{"compound": "Sr2MgPtO6", "space_group": "Fm-3m", "method": "r²SCAN", "avg. Bader vol. (Sr) [Å³]": 16.0, "avg. Bader vol. (Mg) [Å³]": 4.3, "avg. Bader vol. (Pt) [Å³]": 10.6, "avg. Bader vol. (O) [Å³]": 12.7}
{"compound": "Li4PuO4", "space_group": "C2/m", "method": "r2SCAN+U", "avg. Bader vol. (Li) [Å³]": 3.5, "avg. Bader vol. (Pu) [Å³]": 15.6, "avg. Bader vol. (O) [Å³]": 18.8}
{"compound": "Y4Ni3Zn", "space_group": "Pmm2", "method": "r²SCAN", "avg. Bader vol. (Y) [Å³]": 17.3, "avg. Bader vol. (Ni) [Å³]": 24.1, "avg. Bader vol. (Zn) [Å³]": 24.7}
{"compound": "Ca2Mg12Ga7", "space_group": "P-3", "method": "r²SCAN", "avg. Bader vol. (Ca) [Å³]": 15.3, "avg. Bader vol. (Mg) [Å³]": 8.1, "avg. Bader vol. (Ga) [Å³]": 45.0}
{"compound": "RbBeInI4", "space_group": "P21/m", "method": "r2SCAN+rVV10", "avg. Bader vol. (Rb) [Å³]": 30.5, "avg. Bader vol. (Be) [Å³]": 2.6, "avg. Bader vol. (In) [Å³]": 31.1, "avg. Bader vol. (I) [Å³]": 50.1}
{"compound": "LaScNi2As2", "space_group": "P-3m1", "method": "r²SCAN", "avg. Bader vol. (La) [Å³]": 21.6, "avg. Bader vol. (Sc) [Å³]": 10.6, "avg. Bader vol. (Ni) [Å³]": 15.3, "avg. Bader vol. (As) [Å³]": 22.4}
{"compound": "YIrH3", "space_group": "Cmcm", "method": "r²SCAN", "avg. Bader vol. (Y) [Å³]": 13.4, "avg. Bader vol. (Ir) [Å³]": 20.9, "avg. Bader vol. (H) [Å³]": 5.4}
{"compound": "CsLiSnS2", "space_group": "C2/m", "method": "r2SCAN+rVV10", "avg. Bader vol. (Cs) [Å³]": 37.4, "avg. Bader vol. (Li) [Å³]": 3.4, "avg. Bader vol. (Sn) [Å³]": 27.1, "avg. Bader vol. (S) [Å³]": 35.7}